Calculated properties

Crystal & Space group & System & Method & Remark & Result \\
\hline
zinc-blende gallium(III) arsenide & F$\bar{4}$3m, cubic & Pd at the Ga position, charge 0, spin 3/2, about Td symmetry, nucleus: As with 3 Ga at 2.45 Å and 1 Pd at 2.46 Å, 2.46 Å from the atom with the most spin, mean of 4 alike & PBEsol on HSE06 geometries & the ground state is unsure; the isotropic part lacks core polarization; in a test radical the isotropic part was over 25% off the all-electron value & isotropic ⁷⁵As hyperfine coupling a 56.9 MHz; axial ⁷⁵As hyperfine coupling b (A∥ = a + 2b) 21.1 MHz \\
amorphous In-Ga mixed oxide with a molar In-to-Ga ratio of 2:1 & - & O atom (neighbours Ga at 1.90 Å (which has 4 O), Ga at 1.90 Å (4 O), In at 2.08 Å (6 O); 2.56 Å from the defect) at an O vacancy holding one H (charge -1; as H on metal; the missing O was bonded to 1 In and 2 Ga; nearest metals Ga at 1.8 Å, Ga at 2.0 Å, In at 2.4 Å, Ga at 2.8 Å and In at 3.1 Å) & r2SCAN ΔSCF & not checked against measurements; a learned potential made the glass; it may ionize in a larger cell; metals trap two of the electrons, and in HSE06 such forms are almost never as stable as charge +1; without the cell's charged background, about 0.2 eV higher per unit of positive charge & core-level O 1s binding-energy shift (relative to its element's mean in the defect-free film) 0.07 eV \\
diffusion of the pair of substitutional S and a vacancy on Si sites along the coincidence interface of tetragonal MoSi2(110) with Si-terminated 3C-SiC(111) & - & matched at 4:9 surface cells, rotated by 0.1°, SiC strained by -2% and -2.3% & r2SCAN & this method missed its lab check; an idealized interface & segregation energy from the same defect in bulk MoSi2 (negative if bound) -2.12 eV \\
the reaction CH3OH* → CH2OH* + H* on Ru(10-15) precovered with 1.2 dmpd per nm² & - & 1.69 nm² cell, dmpd: 2,4-dimethylpentadienyl & harmonic transition-state theory on RPBE//rev-vdW-DF2 & any barrier to entering the layer is left out & log10 of the reaction probability per collision from the gas (300 °C, if the layer doesn't block it) -6.8 \\